{"compound": "amorphous Ga-Zn oxide (Ga:Zn = 5:1)", "system": "O atom (bonded to 3 Ga; 3.43 Å from the defect) at interstitial H (charge +1; as a hydroxyl; nearest metals Ga at 2.4 Å, Ga at 2.4 Å, Ga at 2.8 Å, Zn at 2.9 Å and Ga at 3.0 Å)", "method": "r2SCAN", "remark": "such values missed their lab check; a learned potential made the glass", "C_Q(¹⁷O) [MHz]": 6.28, "EFG asymmetry parameter η": 0.14}
{"compound": "monoclinic HfO2(001) hydroxylated to 7.6 bridging OH/nm²", "system": "reaction O-H* + O-AlMe2* → (O)2AlMe* + CH4 (later ligand exchange; following O-H* + AlMe3 → O-AlMe2* + CH4; the grafted Al is bonded to two O and one OH of the surface), periodic cell with a 1.06 nm² cross section", "method": "transition-state theory on r2SCAN+rVV10", "remark": "this method missed its lab check on barriers", "barrier-crossing rate constant at 100 °C expressed as log10(k/s⁻¹)": 5.0, "barrier-crossing rate constant at 200 °C expressed as log10(k/s⁻¹)": 6.7, "barrier-crossing rate constant at 300 °C expressed as log10(k/s⁻¹)": 7.7, "barrier-crossing rate constant at 400 °C expressed as log10(k/s⁻¹)": 8.5}
{"compound": "Ir(EtCp)(cod) adsorbed on Ir(211) precovered with 7.7 CO per nm²", "system": "1.82 nm² cell, cod: 1,5-cyclooctadiene", "method": "r2SCAN+rVV10//rev-vdW-DF2", "remark": "the same calculation in rev-vdW-DF2 missed its lab check on clean surfaces; an adsorbate's ring lies on the surface, and has nearly left its metal; it binds differently on the clean surface", "adsorption energy penalty vs. the clean surface (positive = weaker binding) [eV]": 2.83}
{"compound": "m-ZrO2 (-101) slab in vacuum (P21/c, 8 cation layers)", "system": "after adsorption of 3 NH3 per 35 Å² on each of the two surfaces", "method": "r2SCAN+rVV10", "remark": "not checked against measurements", "relative change in interlayer spacing from the bulk value for cation layers 1 and 2 (layer 1 at the surface, mean of the two faces) [%]": -2.5, "relative change in interlayer spacing from the bulk value for cation layers 2 and 3 (layer 1 at the surface, mean of the two faces) [%]": 1.5, "relative change in interlayer spacing from the bulk value for cation layers 3 and 4 (layer 1 at the surface, mean of the two faces) [%]": 0.6, "relative change in interlayer spacing from the bulk value for cation layers 4 and 5 (layer 1 at the surface, mean of the two faces) [%]": 0.2}
{"compound": "monoclinic (P21/c) ZrO2 with Y on 12.5% of the cation sites and W on 6.25% of the cation sites", "system": "stress-free, one quasi-random Zr26Y4W2O64 cell", "method": "LDA", "remark": "not checked against measurements", "energy relative to the polar orthorhombic Pca2_1 phase [meV per formula unit]": -36.1}
{"compound": "amorphous In-Ga-Zn-O (In:Ga:Zn = 2:1:3)", "system": "O atom (bonded to 1 In, 1 Ga and 1 Zn; 3.79 Å from the defect) (the higher in coupling of 2 such) at interstitial H (charge +1; as a hydroxyl; nearest metals Zn at 2.5 Å, Zn at 2.5 Å, Zn at 2.6 Å, In at 2.7 Å and In at 3.2 Å)", "method": "LAK on r2SCAN geometries", "remark": "such values missed their lab check; a learned potential made the glass; includes a lasting rearrangement of the glass", "C_Q(¹⁷O) [MHz]": 4.60}
{"compound": "Cu", "space_group": "Fm-3m", "system": "Co-N pair (Co on Cu's site and interstitial N), 108-site supercell, 4.03 Å apart, sharing 1 host neighbour, N beside 6 Cu", "method": "r2SCAN", "remark": "a lower filling of the d orbitals may be missing", "local magnetic moment on Co [Bohr magnetons]": 1.87, "local magnetic moment on N [Bohr magnetons]": 0.00}
{"compound": "wurtzite zinc(II) oxide", "system": "Bi incorporated on the Zn sublattice, charge +2, spin 1/2, about C3v symmetry, nucleus: O with 3 Zn at 2.05 to 2.08 Å and 1 Bi at 2.10 Å, with the most spin, mean of 3 alike", "method": "r2SCAN on HSE06 geometries", "remark": "in a test radical the isotropic part was over 25% off the all-electron value", "isotropic hyperfine parameter a for ¹⁷O [MHz]": -62.7, "anisotropic ¹⁷O hyperfine coupling constant b (A∥ = a + 2b) [MHz]": -30.1}